We ran r2SCAN meta-GGA on MnReGe2 (P2_1) and found that its DOS within ~0.2 eV of E_F is 0.523 states/eV per atom, its spin polarisation of the electronic states near the Fermi level is 1.87 % and its maximum atom-resolved spin moment is 2.980 μB.

We ran GGA-PBEsol on the (100) surface plane of Pd2GeSi (P2_1) (4.9-Å-thick slab) and found that its DOS within ~0.2 eV of E_F is 0.254 states/eV per atom.

We ran DFT-LDA on the (10-10) surface plane of α-Ta2C (P-3m1) (5.4-Å-thick slab) and found that its DOS within ~0.2 eV of E_F is 0.879 states/eV per atom.

We ran GGA-PBEsol on EuTe (Fm-3m) (remark: doubtful) and found that its DOS within ~0.2 eV of E_F is 0.731 states/eV per atom and its spin polarisation of the electronic states near the Fermi level is 83.32 %.

When the (001) surface plane of Al2Cu (Immm) (16.6-Å-thick slab) is calculated with GGA-PBE, the DOS within ~0.2 eV of E_F is 0.325 states/eV per atom.

We ran GGA-PBE on the (11-20) surface of Ti (P6/mmm) (9.0 Å film) and found that its DOS within ~0.2 eV of E_F is 1.519 states/eV per atom.

We ran GGA-PBE on L12 ScPd3 (Pm-3m) and found that its DOS within ~0.2 eV of E_F is 0.668 states/eV per atom and its average v_F is 3.682 10⁵ m/s.

We ran r2SCAN meta-GGA on RuPt (P-6m2) and found that its DOS within ~0.2 eV of E_F is 1.327 states/eV per atom and its average v_F is 3.700 10⁵ m/s.

We ran GGA-PBEsol on the (0001) surface plane of Pt2Ga3 (P-3m1) (15.6-Å-thick slab) and found that its DOS within ~0.2 eV of E_F is 0.213 states/eV per atom.

When a thin film exposing the (110) face of NiAl (thickness ≈ 14 Å) is calculated with DFT-LDA, the DOS within ~0.2 eV of E_F is 0.468 states/eV per atom.

We ran r2SCAN meta-GGA on PdNiGe2 (Pmc21) and found that its DOS within ~0.2 eV of E_F is 0.292 states/eV per atom.

We ran GGA-PBE on a thin film exposing the (110) face of FeN (thickness ~9 Å, Ni replacing the outermost Fe atoms) and found that its DOS within ~0.2 eV of E_F is 0.709 states/eV per atom.

When the (101) surface plane of epsilon-TiH2 (7.6-Å-thick slab) is calculated with r2SCAN meta-GGA, the DOS within ~0.2 eV of E_F is 0.494 states/eV per atom.

When the (0001) surface of Cu3Sn (P63/mmc) (6.3 Å film) is calculated with DFT-LDA, the DOS within ~0.2 eV of E_F is 0.376 states/eV per atom.

We ran r2SCAN meta-GGA on the (110) surface plane of IrCo2Ni (Pmmm) (8.4-Å-thick slab) (remark: not the ground state) and found that its DOS within ~0.2 eV of E_F is 1.058 states/eV per atom, its spin polarisation of the electronic states near the Fermi level is -69.89 % and its maximum atom-resolved spin moment is 2.090 μB.

When the (11-20) surface plane of NiCo2Ge2 (P3m1) (7.7-Å-thick slab) is calculated with PW91, the DOS within ~0.2 eV of E_F is 1.065 states/eV per atom.

When the (100) surface plane of rutile RhO2 (8.9-Å-thick slab) is calculated with GGA-PBEsol, the DOS within ~0.2 eV of E_F is 0.865 states/eV per atom.

When the (001) surface plane of FeB-type HfSi (13.0-Å-thick slab) is calculated with PW91, the DOS within ~0.2 eV of E_F is 0.610 states/eV per atom.

When the (100) surface of Sc3RuC4 (Immm) (8.2 Å film) is calculated with GGA-PBEsol, the DOS within ~0.2 eV of E_F is 0.589 states/eV per atom.

When a nanosheet of TiS2 (P-3m1) (1-layer slab) is calculated with RPBE (remark: doubtful), the DOS within ~0.2 eV of E_F is 0.146 states/eV per atom.

When B2 RuAl is calculated with WC, the DOS within ~0.2 eV of E_F is 0.773 states/eV per atom and the average v_F is 5.691 10⁵ m/s.

When a thin film exposing the (111) face of LaIn3 (thickness ≈ 8 Å) is calculated with GGA-PBE, the DOS within ~0.2 eV of E_F is 0.889 states/eV per atom.

We ran RPBE on the (110) surface plane of TiCo2Hg (Fm-3m) (6.4-Å-thick slab) and found that its DOS within ~0.2 eV of E_F is 0.840 states/eV per atom.

We ran rev-vdW-DF2 on NbWSi4 (C2/m) and found that its DOS within ~0.2 eV of E_F is 0.261 states/eV per atom.

We ran optB88-vdW on the (10-10) surface of Ti3CN2 (P-3m1) (10.5 Å film) and found that its DOS within ~0.2 eV of E_F is 0.401 states/eV per atom.

When the (001) surface of CoB (Pnma) (7.8 Å film) is calculated with DFT-LDA, the DOS within ~0.2 eV of E_F is 0.750 states/eV per atom.

We ran r2SCAN meta-GGA on the (111) surface plane of L12 La3In (5.9-Å-thick slab) and found that its DOS within ~0.2 eV of E_F is 1.256 states/eV per atom.

We ran r2SCAN meta-GGA on Si3C2Ge (Imm2) and found that its DOS within ~0.2 eV of E_F is 0.124 states/eV per atom.

When a sheet of Ni2SeTe (P4mm) (1 layer) is calculated with DFT-LDA, the DOS within ~0.2 eV of E_F is 1.335 states/eV per atom.

When the (11-20) surface plane of NiFe (R-3m) (7.4-Å-thick slab) is calculated with WC, the DOS within ~0.2 eV of E_F is 1.048 states/eV per atom, the spin polarisation of the electronic states near the Fermi level is -64.31 % and the maximum atom-resolved spin moment is 2.909 μB.

We ran WC on the (110) surface of L10 FePt (P4/mmm) (9.5 Å film) and found that its DOS within ~0.2 eV of E_F is 0.881 states/eV per atom, its spin polarisation of the electronic states near the Fermi level is -48.64 % and its maximum atom-resolved spin moment is 3.085 μB.

We ran PBE+D3 on MgAu2Al (P6_3/mmc) and found that its DOS within ~0.2 eV of E_F is 0.219 states/eV per atom.